* AlBSb<sub>2</sub> in I-42d, #122: DFT (r2SCAN) volume 25 Å³ per atom
* AlBiTaNbO<sub>8</sub> in P2, #3: DFT (r2SCAN) volume 12 Å³ per atom